{"compound": "Rb3UI2Br6", "space_group": "No. 12", "method": "r²SCAN+U shifted to the HSE06 gap", "long-wavelength index of refraction": 1.95, "electronic contribution to the dielectric constant": 3.82, "index of refraction n for 589 nm light": 1.21, "birefringence Δn at long wavelengths": 0.237, "optical anisotropy Δn (589 nm)": 0.958, "optical absorption edge at 1 μm⁻¹ (direct transitions only) [eV]": 1.55}
{"compound": "BiAsSe3", "space_group": "P21/m", "method": "r²SCAN+rVV10 shifted to the HSE06 gap", "long-wavelength index of refraction": 4.29, "electronic contribution to the dielectric constant": 18.4, "index of refraction n for 589 nm light": 5.25, "birefringence Δn at long wavelengths": 1.030, "optical anisotropy Δn (589 nm)": 1.376, "optical absorption edge at 1 μm⁻¹ (direct transitions only) [eV]": 1.19}
{"compound": "LiTlMoF6", "space_group": "No. 5", "method": "r²SCAN+U shifted to the HSE06 gap", "long-wavelength index of refraction": 1.63, "electronic contribution to the dielectric constant": 2.65, "index of refraction n for 589 nm light": 1.67, "birefringence Δn at long wavelengths": 0.046, "optical anisotropy Δn (589 nm)": 0.065, "optical absorption edge at 1 μm⁻¹ (direct transitions only) [eV]": 2.39}
{"compound": "PbCdS2", "space_group": "No. 166", "method": "r²SCAN shifted to the HSE06 gap", "long-wavelength index of refraction": 3.18, "electronic contribution to the dielectric constant": 10.1, "index of refraction n for 589 nm light": 3.71, "birefringence Δn at long wavelengths": 0.128, "optical anisotropy Δn (589 nm)": 0.209, "optical absorption edge at 1 μm⁻¹ (direct transitions only) [eV]": 2.04}